First-principles data

Calculations on hafnon (hafnium silicate) with PBEsol yield a lattice parameter a of 6.582 angstrom and a lattice parameter c of 5.966 angstrom. Experimentally, it has a = 6.58, c = 5.98 Å (hafnon, zircon type, X-ray diffraction).
Calculations on TiCo2Sn (P4/mmm) with PBEsol yield a lattice parameter a of 3.073 angstrom, a lattice parameter c of 5.815 angstrom, a crystal density of 8.600 g/cm3, a mean NN distance of 2.583 angstrom and a min. internuclear distance of 2.550 angstrom. In experiments on TiCo2Sn (AlCu2Mn type, Fm-3m), the density is 8.49 g/cm³ (X-ray density).
With r²SCAN+D3(BJ), we obtain for HfTaS2Se2 (C2/m) a lattice parameter a of 13.59 angstrom, a unit-cell parameter b of 3.533 angstrom, a lattice parameter c of 6.153 angstrom, a crystal density of 7.224 g/cm3, a mean NN distance of 2.530 angstrom and a β angle of the conventional unit cell of 115.2 degrees.
Calculations on Al substituting for Si (site 3 of 9) in Sn7Si9 (Cm) (1 in 27) with PBEsol yield a lattice parameter a of 7.234 angstrom, a unit-cell parameter b of 4.182 angstrom, a lattice parameter c of 27.66 angstrom, a ⟨d$_{NN}$⟩ (dopant site, 4-fold coordination) of 2.567 angstrom and a relative change in mean atomic volume of 0.350 %.
With HSE06, we obtain for RbNbAsO$_5$Cl (P4/nmm, No. 129) a lattice parameter a of 6.681 angstrom, a lattice parameter c of 7.903 angstrom, a crystal density of 3.472 g/cm3, a mean NN distance of 1.964 angstrom and a min. internuclear distance of 1.679 angstrom.
Calculations on intermetallic Ca$_3$Mg$_2$Al (Cmmm, No. 65) with r2SCAN yield a lattice parameter a of 5.417 angstrom, a unit-cell parameter b of 16.30 angstrom and a lattice parameter c of 7.926 angstrom.
With r2SCAN, we obtain for La2Ni4GeP3 (Cmm2) a lattice parameter a of 5.705 angstrom, a unit-cell parameter b of 5.708 angstrom and a lattice parameter c of 9.779 angstrom.
Calculations on Si substituting for Ga in NbCr4Ga (F-43m) (1 in 4) with r2SCAN yield a lattice parameter a of 6.779 angstrom, a ⟨d$_{NN}$⟩ (dopant site, 16-fold coordination) of 2.830 angstrom and a relative change in mean atomic volume of -0.745 %.
Calculations on ordered Cd$_{0.75}$Hg$_{0.25}$S$_{0.75}$Te$_{0.25}$ (Pmm2, No. 25) with r2SCAN yield a lattice parameter a of 4.304 angstrom, a unit-cell parameter b of 4.309 angstrom and a lattice parameter c of 11.97 angstrom.
With r2SCAN, we obtain for ordered Mg$_{1.5}$Cd$_{0.5}$SnO$_4$ (Imm2, No. 44) a lattice parameter a of 6.141 angstrom, a unit-cell parameter b of 6.311 angstrom and a lattice parameter c of 8.770 angstrom.
With r2SCAN, we obtain for lithium incorporated on the sodium sublattice (LiNa) in NaC (sodium carbide) (Immm, No. 71) (1/16 substitution) a lattice parameter a of 4.105 angstrom, a unit-cell parameter b of 5.358 angstrom, a lattice parameter c of 6.277 angstrom, a ⟨d$_{NN}$⟩ (dopant site, 6-fold coordination) of 2.553 angstrom and a relative change in mean atomic volume of -1.886 %.
With r²SCAN+D3(BJ), we obtain for phosphorus incorporated on the tellurium sublattice (PTe) (6-fold site) in hexagonal Sb$_2$Te (1/12 substitution) a lattice parameter a of 4.278 angstrom, a lattice parameter c of 17.83 angstrom, a ⟨d$_{NN}$⟩ (dopant site, 6-fold coordination) of 2.996 angstrom and a relative change in mean atomic volume of -1.238 %.